With r²SCAN+rVV10, we obtain for the reaction Si-N + H2 → Si-H + H-N of one molecule with one Si-N bond in a-SiN:H ([H] = 20 at.%, cell composition Si$_{44}$N$_{62}$H$_{26}$) (TS for attack on Si at one typical site: 1.71 Å bond, Si with 4 N neighbors, leaving N with 3 Si neighbors, angles to the bond 117° and 126°) (remark: the glass is a bond-switching model; the attacked bond doesn't fully break) a Bader charge on Si at the site of attack of 3.08 e, a Bader charge on the leaving N atom of -2.15 e, an atoms-in-molecules (AIM) net charge of the molecule's attacking hydrogen of -0.60 e and a q$_{Bader}$(transferred H) of 0.41 e.
Calculations on the reaction Si-N + HF → Si-F + H-N of one molecule with one Si-N bond in amorphous SiCN:H with a hydrogen content of 39 at.% (simulation cell Si$_{36}$N$_{22}$C$_{28}$H$_{54}$) (at one 1.79 Å bond picked for a low product, with the attacked Si bonded to 4 N, and the leaving N to 3 Si at angles of 112° and 127° to the bond, in the product) with r²SCAN+rVV10 (remark: the glass is a bond-switching model; the molecule splits at another bond first) yield a Bader charge on Si at the site of attack of 3.16 e, a Bader charge on the leaving N atom of -2.02 e, an AIM charge on the fluorine atom from the reactant molecule of -0.87 e and a q$_{Bader}$(transferred H) of 0.45 e.
Calculations on the reaction Si-C + HF → Si-F + H-C of one molecule with one Si-C bond in organosilicate glass (SiCOH) with CH2 as a quarter of its bridges (modelled as Si32C16O48H32) (at one 1.86 Å bond picked as typical, with the attacked Si bonded to 2 O and 2 C, and the leaving C to 2 H and 2 Si at angles of 107°, 110° and 115° to the bond, at the transition state) with r²SCAN+rVV10 (remark: the glass is a bond-switching model) yield a Bader charge on Si at the site of attack of 3.07 e, a Bader charge on the leaving C atom of -1.27 e, an AIM charge on the fluorine atom from the reactant molecule of -0.80 e and a q$_{Bader}$(transferred H) of 0.39 e.
With r²SCAN+rVV10, we obtain for the reaction Si-O + H2 → Si-H + H-O of one molecule with one Si-O bond in porous OSG low-k dielectric (SiCOH) with Si:CH3 = 3:2 (represented by Si$_{27}$C$_{18}$O$_{45}$H$_{54}$) (pre-reactive complex, one typical scissile bond (1.62 Å), attack at Si bearing 3 O and 1 C, leaving-group O attached to 2 Si, angle at O of 139°) (remark: the glass is a bond-switching model) a Bader charge on Si at the site of attack of 3.16 e, a Bader charge on the leaving O atom of -1.64 e, an atoms-in-molecules (AIM) net charge of the molecule's attacking hydrogen of -0.04 e and a q$_{Bader}$(transferred H) of 0.03 e.
With r²SCAN+rVV10, we obtain for the reaction Si-O + H2O → Si-OH + H-O of one molecule with one Si-O bond in low-density amorphous SiO$_{2}$ (initial adsorbate-free structure, one representative bond, r = 1.63 Å, attacked atom Si (neighbors O ×4), leaving atom O (neighbors Si ×2, bond angle 127°)) (remark: the glass is a bond-switching model) a Bader charge on Si at the site of attack of 3.26 e and a Bader charge on the leaving O atom of -1.62 e.
With r²SCAN+rVV10, we obtain for the reaction Si-C + NH3 → Si-NH2 + H-C of one molecule with one Si-C bond in a-SiOCN containing 11 at.% H (Si$_{40}$O$_{40}$N$_{18}$C$_{10}$H$_{14}$ cell) (product state for one representative 1.84 Å Si–C bond, attacked Si initially coordinated by 1 O and 3 C, leaving C by 2 H and 2 Si at 105°, 109° and 114° to that bond) (remark: the glass is a bond-switching model) a Bader charge on Si at the site of attack of 2.92 e, a Bader charge on the leaving C atom of -0.71 e, an AIM charge on the nitrogen atom from the reactant molecule of -1.63 e and a q$_{Bader}$(transferred H) of 0.00 e.
With r²SCAN+rVV10, we obtain for the reaction Si-F + H2O → Si-OH + HF of one molecule with one Si-F bond in Si$_{36}$F$_{8}$O$_{68}$ model of FSG (SiOF) containing 7 atom % F (at one 1.58 Å bond picked as typical, with the attacked Si bonded to F at 1.58, O at 1.60, O at 1.60 and O at 1.63 Å, and the leaving F to 1 Si, in the product) (remark: the glass is a bond-switching model) a Bader charge on Si at the site of attack of 3.26 e and an AIM charge on the oxygen atom from the reactant molecule of -1.45 e.
With r²SCAN+rVV10, we obtain for the reaction Si-O + HCl → Si-Cl + H-O of one molecule with one Si-O bond in OSG (SiCOH) with one methyl group per Si atom (modeled as Si$_{22}$C$_{22}$O$_{33}$H$_{66}$) (at one 1.64 Å bond picked for a low transition state, with the attacked Si bonded to O at 1.62, O at 1.64, O at 1.65 and C at 1.84 Å, and the leaving O to 2 Si at an angle of 127° to the bond, with the molecule beside it, before it reacts) (remark: the glass is a bond-switching model) a Bader charge on Si at the site of attack of 3.14 e, a Bader charge on the leaving O atom of -1.63 e, an AIM charge on the chlorine atom from the reactant molecule of -0.41 e and a q$_{Bader}$(transferred H) of 0.38 e.
With r²SCAN+rVV10, we obtain for the reaction Si-Si + NH3 → Si-NH2 + H-Si of one molecule with one Si-Si bond in hydrogenated amorphous silicon-carbon alloy (a-SiC:H) with 42 at.% H (model composition Si$_{40}$C$_{44}$H$_{60}$) (at one 2.47 Å bond picked for a low transition state, with the attacked Si bonded to 3 C and 1 Si, and the leaving Si to 3 C and 1 Si at angles of 101°, 110° and 119° to the bond, at the transition state) (remark: the glass is a bond-switching model) a Bader charge on Si at the site of attack of 2.74 e, a Bader charge on the leaving Si atom of 1.54 e, an AIM charge on the nitrogen atom from the reactant molecule of -1.49 e and a q$_{Bader}$(transferred H) of 0.42 e.
With r²SCAN+rVV10, we obtain for the reaction Si-OH + NH3 → Si-NH2 + H2O of one molecule with one Si-OH bond in a-SiO$_{2}$ with OH:Si = 1:6 (Si$_{36}$O$_{75}$H$_{6}$ cell) (at one 1.61 Å bond picked as typical, with the attacked Si bonded to 4 O, and the leaving O to 1 H and 1 Si at an angle of 119° to the bond, before the molecule comes) (remark: the glass is a bond-switching model) a Bader charge on Si at the site of attack of 3.26 e and a Bader charge on the leaving O atom of -1.46 e.
Calculations on the reaction Si-N + H2 → Si-H + H-N of one molecule with one Si-N bond in Si$_{2}$N$_{2}$O in the amorphous state (at one 1.69 Å bond picked as typical, with the attacked Si bonded to 1 O and 3 N, and the leaving N to 3 Si at angles of 90° and 156° to the bond, before the molecule comes) with r²SCAN+rVV10 (remark: a learned potential made the glass) yield a Bader charge on Si at the site of attack of 3.15 e and a Bader charge on the leaving N atom of -2.32 e.